Simulation summary

With r2SCAN, we obtain for LaAgMo2O8 [I-4] (at 10 GPa) a volume change of -9.332 %.
Calculations on Sr2BiSbO6 [R-3] (under an applied pressure of 2 GPa) with r2SCAN yield a volume change of -1.464 %.
With PBEsol, we obtain for GdCuO2 [P63/mmc] (under an applied pressure of 1.5 GPa) a volume change of -1.210 %.
With r2SCAN, we obtain for Zr2RuIn [P4/mmm] (under an applied pressure of 4 GPa) a volume change of -3.116 %.
With HSE06, we obtain for CdHgZn2Se4 [P3m1] (under an applied pressure of 6 GPa) a volume change of -8.684 %.
With PBEsol, we obtain for TiCo2Al2 [I4/mmm] (under an applied pressure of 4 GPa) a volume change of -2.445 %.
With r2SCAN, we obtain for CdZn3S4 [R3m] (at 3 GPa) a volume change of -3.768 %.
With r2SCAN, we obtain for In2GaP2Sb [I-4m2] (under an applied pressure of 1 GPa) a volume change of -1.531 %.
Calculations on MgTe [R3m] (at 1 GPa) with r2SCAN yield a volume change of -2.571 %.
Calculations on 6H-zinc(II) sulfide (under an applied pressure of 1.5 GPa) with r2SCAN yield a volume change of -1.814 %.
Calculations on scheelite calcium tungsten oxide (under an applied pressure of 6 GPa) with HSE06 yield a volume change of -6.420 %.
With r2SCAN, we obtain for B3N2P [I-4m2] (under an applied pressure of 20 GPa) a volume change of -6.238 %.
Calculations on SnGeO4 [I-4m2] (under an applied pressure of 10 GPa) with r2SCAN yield a volume change of -4.899 %.
With r2SCAN, we obtain for LuScTi4Co6 [I4/mmm] (under an applied pressure of 7.5 GPa) a volume change of -4.825 %.
With r2SCAN, we obtain for CdSiP2 [I-42d] (at 1 GPa) a volume change of -1.146 %.
Calculations on ScGaN2 [R-3m] (under an applied pressure of 7.5 GPa) with r2SCAN yield a volume change of -3.103 %.